{"formula": "InCd₂LiSe₄", "sg": "I-42m", "case": "(001) in-plane biaxial strain of -1.5%", "xc": "PET-OMat-S (machine-learned potential)", "total energy per atom referenced to zero strain [meV/atom]": 1.609, "mean in-plane stress σ∥ (positive = tensile) [GPa]": -0.613}
{"formula": "Al₃Pt", "sg": "P6₃/mmc", "xc": "HSE03", "cell volume per atom [Å3/atom]": 15.9}
{"formula": "Cu₃K₂RbP₂", "sg": "R-3m", "case": "+2.25% strain along the [11-20] axis, no transverse cell relaxation", "xc": "HSE06", "calculated smallest valence-to-conduction band gap at the same k-point [eV]": 2.057, "total energy per atom referenced to zero strain [meV/atom]": 1.578, "longitudinal stress in uniaxial tension (+) or compression (−) [GPa]": 0.891}
{"formula": "C₁₀H₁₄O₄Pt", "sg": "P-1", "case": "+1% (001) biaxial strain, out-of-plane dimension fixed", "xc": "rVV10", "calculated smallest valence-to-conduction band gap at the same k-point [eV]": 2.377}
{"formula": "Heusler-type Mn₃Si", "case": "(001) in-plane biaxial strain of +0.5%", "xc": "MACE-MPA-0 (machine-learned potential)", "total energy per atom referenced to zero strain [meV/atom]": 0.357, "mean in-plane stress σ∥ (positive = tensile) [GPa]": 1.042}
{"formula": "VZn5Ag2", "sg": "I4/mmm", "xc": "PET-OMat-S (machine-learned potential)", "remark": "without LO-TO splitting", "maximum zone-center phonon frequency (no LO-TO splitting) [cm^-1]": 230}
{"formula": "CaRbSbBr₆", "sg": "P-31c", "xc": "r2SCAN", "directionally averaged hole effective mass (harmonic mean) [m_0]": 8.278, "energy difference ΔE with respect to the P312 ordered configuration [meV/atom]": -0.256}
{"formula": "C₆F₈O₄", "sg": "P-1", "case": "at p = 6 GPa", "xc": "TPSSh", "calculated energy band gap [eV]": 3.92}
{"formula": "Ti2ZrSe5Te", "sg": "P3m1", "case": "+1.5% biaxial strain in the (0001) plane", "xc": "HSE06", "remark": "doubtful: the average over energy may be far from the value at the Fermi level itself, and can even change the other way", "mean density of states in a window of roughly ±0.2 eV centred on EF [states/eV per atom]": 0.148}
{"formula": "GeSb4S7", "sg": "P-3m1", "xc": "r²SCAN0", "calculated smallest valence-to-conduction band gap at the same k-point [eV]": 1.532}
{"formula": "Sr₂Ge₃Se₈", "sg": "C2/m", "xc": "LDA", "remark": "doubtful: it includes the strain energy of another functional's geometry", "E_form [eV/atom]": -0.66}
{"formula": "C₁₀H₄Br₄N₂", "sg": "Cc", "case": "at p = 4 GPa", "xc": "rVV10", "remark": "without LO-TO splitting", "maximum zone-center phonon frequency (no LO-TO splitting) [cm^-1]": 3176}
{"formula": "AlTlCs₂Cl₆", "sg": "Fm-3m", "case": "(111) in-plane biaxial strain of -0.75%", "xc": "PET-OMat-S+D3(BJ) (machine-learned potential)", "cell volume per atom [Å3/atom]": 30.9}
{"formula": "CrSCl", "sg": "P3m1", "case": "at 2 GPa", "xc": "HSE06", "net magnetization [μ_B/atom]": 1.00}
{"formula": "ZnNi₂Y₂", "sg": "Immm", "case": "shear strain of +2.25% between the [100] and [010] directions", "xc": "r2SCAN", "mean density of states in a window of roughly ±0.2 eV centred on EF [states/eV per atom]": 0.629, "total energy per atom referenced to zero strain [meV/atom]": 1.504, "shear stress [GPa]": 1.176}
{"formula": "NaCaLuF6", "sg": "P3", "xc": "PET-MAD-S 1.6 (machine-learned potential)", "GH [GPa]": 48.45, "polycrystalline Young's modulus (Hill) [GPa]": 122.5, "elastic modulus C11 [GPa]": 146.5, "elastic modulus C12 [GPa]": 53.32, "elastic modulus C13 [GPa]": 58.17, "elastic modulus C33 [GPa]": 147.5}